- Ga32P32O [#8], spin-restricted: r2SCAN+rVV10 D_calc 4.15 g cm⁻³, E_coh per atom 3.81 eV per atom
- copper magnesium tin telluride Cu2MgSnTe4 [#121]: HSE06 hybrid DFT calculated band gap 0.93 eV
- tantalum vanadium oxide Ta9VO25 [#82], vanadium-site Ge: r2SCAN, against HSE06's band edges E_C − E_D 3.19 eV, acceptor CTL w.r.t. VBM 0.90 eV, deepest defect level measured from the nearest band edge 0.90 eV
- indium tantalum oxide In3TaO7 [#20], spin-restricted: r2SCAN meta-GGA D_calc 7.71 g cm⁻³, E_coh per atom 5.32 eV per atom
- silicon monotelluride (SiTe) [#164]: r2SCAN+rVV10 E_form 0.37 eV per atom
- Cd4BeTe5 [I-4]: r2SCANh net magnetization 0.00 μB/atom
- BaMgO2 [P3121]: r2SCAN meta-GGA self-trapped hole (STH) level above E_v 1.45 eV, STH binding energy 0.54 eV, depth of the self-trapped hole level on O 1.45 eV
- NiHg7As8P8 [P1]: r2SCAN+rVV10 shear modulus 14 GPa, E-modulus 36 GPa
- K3AsSe4 [#62]: r2SCAN meta-GGA D_calc 3.27 g cm⁻³, formation energy ΔE_cp relative to the most competing phases -18 meV atom⁻¹, E_coh per atom 2.92 eV per atom
- Mg2SnGeN4 [Pc]: r2SCAN meta-GGA volume per atom 12.8 Å³/atom
- Mg3Au6Zn [P21/m], (31-1) surface: r2SCAN meta-GGA specific surface energy 0.93 J m⁻²
- Sr-Pd-Bi compound SrPd3Bi2 [#12], (20-1) surface plane: r2SCAN meta-GGA specific surface energy 0.65 J m⁻²
- lanthanum bismuth oxide La3BiO6 [#63]: r2SCAN meta-GGA volume per atom 17.7 Å³/atom
- strontium praseodymium scandium oxide SrPrScO4 [#19], (010) surface plane: r2SCAN meta-GGA specific surface energy 1.09 J m⁻²
- LaMo6S8 [R-3], (11-20) surface: r2SCAN meta-GGA (remark: on (11−20), C next to Mo, H to S) CH4 dissociated-state energy with the fragments next to each other (r2SCAN meta-GGA) 0.96 eV
- chalcopyrite copper gallium telluride [#122]: the study of doping limits (r2SCAN+rVV10, against HSE06's band edges) p-type doping limit above the VBM -0.41 eV, n-type Fermi-level pinning position below the conduction band edge 0.76 eV, doping limit (lesser of n-type and p-type) -0.41 eV
- thorium selenide Th2Se5 [#60], Th-site Mo: r2SCAN, against HSE06's band edges deepest defect level measured from the nearest band edge 0.24 eV
- Pb7Sn8NbTe16 [Cm]: r2SCAN+rVV10 E_form -0.34 eV per atom
- Sr-Cu-Sn compound SrCuSn3 [#65], (131) surface plane: r2SCAN meta-GGA (remark: on (131), N next to Sr, H to Sn) NH3 dissociated-state energy with the fragments next to each other (r2SCAN meta-GGA) 0.24 eV
- rock-salt TiN [Fm-3m], neutral N vacancy, N-rich: r2SCANh defect formation energy 3.04 eV
- Pd5Au7 [C2/m], (40-1) surface: RPBE specific surface energy 0.86 J m⁻²
- Sc4TeS2 [#166]: r2SCAN meta-GGA D_calc 4.17 g cm⁻³, formation energy ΔE_cp relative to the most competing phases 65 meV atom⁻¹, E_coh per atom 5.02 eV per atom, total density of states (TDOS) at E_F 0.40 per eV per atom
- palladium indium selenide PdIn7Se20 [#1]: r2SCAN+rVV10 largest local moment 0.32 μB, spontaneous magnetization 0.00 T, lowest energy among non-FM spin configurations, referenced to FM -5 meV per magnetic atom
- orthorhombic antiperovskite Ca3SiO [#62]: the study of doping limits (r2SCAN, against HSE06's band edges) n-type Fermi-level pinning position below the conduction band edge -0.41 eV, p-type doping limit above the VBM -0.78 eV
- phosphorus trioxide (P4O6) [#11]: HSE06 hybrid DFT calculated E_g (direct) 4.88 eV
- ZnAg2SiTeSe3 [#8]: a fit to the RPA's screening (on r2SCAN's bands) inverse screening length 1.21 Å⁻¹
- Ho3Co2Ge4 [C2/m]: r2SCAN meta-GGA volume per atom 18.4 Å³/atom
- Cr-Rh compound CrRh7 [#225]: r2SCAN meta-GGA calculated band gap 0.00 eV
- Ba23Sr8VO32 [P4/mmm]: r2SCAN0 D_calc 5.82 g cm⁻³, formation energy ΔE_cp relative to the most competing phases 59 meV atom⁻¹
- Ag2SnTeS2 [Cmc21]: r2SCAN+rVV10 E_form -0.22 eV per atom
- strontium lanthanum copper selenide SrLaCuSe3 [#62]: HSE06 hybrid DFT calculated band gap 1.96 eV
- magnesium titanium oxide Mg2Ti7O15 [#11]: r2SCAN meta-GGA particle elongation (Gibbs–Wulff construction) 1.12, flatness of the equilibrium crystal habit 1.05, fraction of the Wulff shape covered by the predominant {hkl} family 41 %, average surface energy γ_avg of the Wulff particle 0.923 J m⁻², formation energy ΔE_f for a 5 nm crystallite -3.177 eV per atom, sphericity of the equilibrium crystal shape 0.88